Computed values

γ-copper iodide / PBEsol's harmonic phonons, and in part a learned potential's expansion of a structure that it relaxed and DFT didn't / zero-point renormalization of the band gap -20 meV / change in the energy gap at room temperature from its clamped-nuclei value -27 meV / temperature derivative of the energy gap around 300 K -0.050 meV/K